Calculated properties

| Compound | System | Functional | Remark | Result |
|---|---|---|---|---|
| the reaction cyclo[C(CHCH3)CHCHCHCH]* → cyclo[C(CHCH2)CHCHCHCH]* + H* on Al/Co-terminated CoAl(110) | - | rev-vdW-DF2 | not checked against measurements | reaction energy (each species adsorbed separately) -0.58 eV |
| bond scission of adsorbed CH₃CCH that gives CH₃CC* and H* on copper (111) | - | r²SCAN+rVV10//rev-vdW-DF2 | not checked against measurements | reaction energy (each species adsorbed separately) 0.46 eV |
| amorphous SiO2 with 4.1 OH per nm² | reaction O-H* + Mo(cht)(CO)3 → O-Mo(CO)3(cht·H)* (Mo(cht)(CO)3 = tricarbonyl(cycloheptatriene)molybdenum) at a full inhibitor layer of (dimethylamino)trimethylsilane (bound by SiMe3(NMe2) + H* → SiC3H9* + C2H7N; 2.8 per nm²), less one molecule per cell,, 1.45 nm² cell | ωB97M-V//r²SCAN+rVV10 | not checked against measurements; one patch of a glass that a learned potential made; the slab has a lower form | reaction energy (from the separated reactants to the adsorbed products) -0.46 eV |
| the reaction SiH2N(C(CH3)(NCH(CH3)2))(CH(CH3)2)* → iPr-amd* + SiH2* on Ni/Si-terminated NiSi(111) | iPr-amd: N,N'-diisopropylacetamidinate | rev-vdW-DF2 | not checked against measurements | reaction energy (each species adsorbed separately) -0.41 eV |
| Si(100)-(2×1) surface with every surface dimer terminated by one Br per atom | etch step (*Si)2SiBr2 → the surface without it + SiBr2(g) (SiBr2 leaving; once the site has reacted with 1 Br2), 1.18 nm² supercell | RPBE//r²SCAN+rVV10 | r2SCAN+rVV10 missed its lab check on desorption; includes the strain of a crowded layer; one ligand starts as a bridge to another atom | reaction energy (to the separated products) -1.30 eV |
| step with initial state CH* and final state C* + H* on Mo (321) | - | rev-vdW-DF2 | not checked against measurements | reaction energy (each species adsorbed separately) -0.18 eV |
| elementary step SiHN(C(CH₃)(NCH₃))(CH₃)* → SiH* + Me-amd* on the (111) surface of rhodium | Me-amd: N,N'-dimethylacetamidinate | RPBE//rev-vdW-DF2 | not checked against measurements | reaction energy (each species adsorbed separately) -0.24 eV |
| the reaction SiI3OC(CH3)(CHC(CH3)(O))* → acac* + SiI3* on Si-terminated IrSi(011) (axes b < a < c) | acac: acetylacetonate | RPBE//rev-vdW-DF2 | not checked against measurements; a lower, chelated state may have been missed | reaction energy (each species adsorbed separately) -0.73 eV |